hydroxylated monoclinic HfO2(-111), with 2.3 terminal OH and 2.3 bridging OH per nm², band of the torsion of OH bonded to Hf (mixed with the motion of the slab's own bonds; one mode per cell) at the reacting site before the step O-H* + Si2Cl6 → O-Si(SiCl3)Cl2* + HCl (SiCl3 = trichlorosilyl), 1.3 nm² cell
functional: r2SCAN+rVV10
remark: such values missed their lab check in r2SCAN+rVV10; less sure, as it couples to atoms that were held
harmonic vibrational frequency: 552 cm-1

α-cristobalite SiO2(101) with 4.9 single silanols per nm², band of the bend of OH bonded to Si (mixed with the Si-O stretch of OH bonded to Si; 2 modes per cell) at the reacting site after the step O-HfI3* + H2O → O-HfI2(OH)* + HI (earlier: HfI4 binds at O-H and loses I as HI), 1.6 nm² cell
functional: r2SCAN+rVV10
remark: such values missed their lab check in r2SCAN+rVV10; the product may have lower forms
intensity-weighted mean harmonic frequency: 880 cm-1

beta-SiC, (P_{Si} + H_{i}) complex, 3C polytype, charge 0, C3v symmetry, local vibrational mode: the highest of 4 found about its light atoms, 2-fold degenerate
functional: PBEsol at r2SCAN's lattice
remark: the defect has a further local mode, which wasn't calculated
harmonic frequency: 1417 cm-1

zinc-blende InP [F-43m], (Mg_{In} + P_{In}) complex, charge -1, C1 symmetry, local vibrational mode: the 2nd highest of 14 found about its light atoms
functional: RPBE at r2SCAN's lattice
remark: further local modes may be missing
harmonic wavenumber for a supercell of 64 lattice sites with single-k-point sampling: 392 cm-1

(2×1) Si(001) with H termination everywhere else, band of the scissor of GeH2 bonded to two Ge (one mode per cell) at the reacting site after the step Ge2H6(g) → Ge2H5* + H* (at the two atoms of one dimer (bare Si and bare Ge)), 2.4 nm² supercell
functional: DFT-PBEsol
remark: the product may have lower forms
harmonic vibrational frequency: 822 cm-1

bare Ru(0001) surface, band of the C-H stretch of CH bonded to two C, Pt and Ru (4 modes per cell) at the reacting site after the step Pt(MeCp)Me3 → C9H15Pt* + H* (Pt(MeCp)Me3 dissociates at a C-H bond of the ring's methyl), 1.0 nm² supercell
functional: DFT-PBEsol
remark: such values missed their lab check in r2SCAN+rVV10; the product may have lower forms
intensity-weighted mean harmonic frequency: 3096 cm-1

ZB GaAs, (Si_{Ga} + Zn_{Ga}) complex, charge 0, Cs symmetry, local vibrational mode: the 2nd highest of 3
functional: HSE06 at r2SCAN's lattice
harmonic wavenumber for a supercell of 64 lattice sites with single-k-point sampling: 384 cm-1

bare Ir(111), band of the skeletal bend at C bonded to Co, Ir and O (mixed with the symmetric Co-C stretch of CH bonded to two C and Co; skeletal bend at Ir bonded to C, Co and 9 Ir; the 3rd highest in wavenumber of 3 such; one mode per cell) at the reacting site after the step CoCp(CO)2 → Co(C5H5)(CO)* + CO*, 1.0 nm² cell
functional: r2SCAN+rVV10
remark: such values missed their lab check in r2SCAN+rVV10; the product may have lower forms
harmonic vibrational frequency: 407 cm-1
harmonic frequency ω of the deuterated analog (D for H): 396 cm-1

tungstenite (WS2) [P63/mmc], (V_{W} + H_{i}) complex, 2H polytype, at the measured lattice, charge -2, Cs symmetry, local vibrational mode: the highest of 3, mainly a stretch of S-H
functional: DFT-HSE06
harmonic frequency: 2603 cm-1

bare Mo(110), band of the antisymmetric N-H stretch of NH2 bonded to Mo and N (one mode per cell) at the reacting site after the step N2H4 → NHNH2* + H* (N2H4 dissociates at a bond to H), 1.1 nm² cell
functional: r2SCAN+rVV10
remark: such values missed their lab check in r2SCAN+rVV10; the product may have lower forms
harmonic vibrational frequency: 3442 cm-1
anharmonic wavenumber ν̃_anh (Morse approximation): 3270 cm-1
harmonic frequency ω of the deuterated analog (D for H): 2542 cm-1

bixbyite Y2O3, (Al_{Y} + N_{O}) complex, charge +3, C1 symmetry, local vibrational mode: the 2nd highest of 6
functional: RPBE at r2SCAN's lattice
remark: its lab check passed, but had no case like this
harmonic frequency: 745 cm-1

hexagonal GaN, (As_{N} + Be_{Ga}) complex, charge 0, Cs symmetry, local vibrational mode: the highest of 2, in a phonon gap
functional: HSE06 at r2SCAN's lattice
remark: its lab check passed, but had no case like this
harmonic frequency: 425 cm-1

monoclinic Ga2O3, (Mg_{Ga} + N_{O}) complex, charge +3, at a 6-fold site of Ga and a 3-fold site of O, C1 symmetry, local vibrational mode: the 2nd highest of 2, an asymmetric O-N-O stretch
functional: HSE06 at r2SCAN's lattice
remark: its lab check passed, but had no case like this
harmonic frequency: 1067 cm-1

amorphous InGaZnO4 slab bearing 6.9 OH per square nanometer of surface, loss peak (mostly the bend of OH bonded to Al and In) in the infrared difference spectrum (after less before, reacting groups only, field normal to the surface, 20 cm-1 line width) of the step O-H* + O-AlCl2* → (O)2AlCl* + HCl (earlier: AlCl3 monomer binds at O-H and loses Cl as HCl), 1.2 nm² supercell
functional: r2SCAN+rVV10
remark: such values missed their lab check in r2SCAN+rVV10; one small patch, and a learned potential made the glass; other bonds also changed, which the equation doesn't show; the product may have lower forms
harmonic vibrational frequency: 1211 cm-1

β-Si3N4(0001) with 6.0 NH2 and 6.0 NH per nm², gain peak (mostly the scissor of NH2 bonded to Si) in the infrared difference spectrum (after less before, reacting groups only, field normal to the surface, 20 cm-1 line width) of the step N-HfCl3* + NH3 → N-HfCl2(NH2)* + HCl (earlier: HfCl4 binds at N-H and loses Cl as HCl), 1.5 nm² cell
functional: r2SCAN+rVV10
remark: such values missed their lab check in r2SCAN+rVV10; the product may have lower forms
harmonic vibrational frequency: 1598 cm-1

bare α-Al2O3(0001), band of the torsion of CH3 bonded to Si (the lower in wavenumber of 2 such; one mode per cell) at the reacting site after the step SiMe3Cl → SiMe3* + Cl*, 1.4 nm² cell
functional: r2SCAN+rVV10
remark: such values missed their lab check in r2SCAN+rVV10; other bonds also changed, which the equation doesn't show; the product may have lower forms
harmonic vibrational frequency: 315 cm-1
harmonic frequency ω of the deuterated analog (D for H): 225 cm-1